Simulation summary

Formula  System  Method  Remark  Initial-state contribution to the O 1s binding energy shift from the average over O atoms in the defect-free film [eV]  Initial-state O 1s core-level binding energy shift relative to the same atom in the defect-free structure [eV]
amorphous InGaZnO4 (a-InGaZnO4)  O atom (of a hydroxyl; neighbours Ga at 1.90 Å (which has 4 O), In at 2.29 Å (5 O); H at 0.985 Å; 0.98 Å from the defect) at interstitial H (charge +1; as a hydroxyl; nearest metals Ga at 2.4 Å, Zn at 2.5 Å, In at 2.7 Å, Ga at 2.8 Å and In at 3.1 Å)  r²SCAN  not checked against measurements; a learned potential made the glass; without the cell's charged background, about 0.2 eV higher per unit of positive charge; with the core hole its sign may differ  0.49  1.06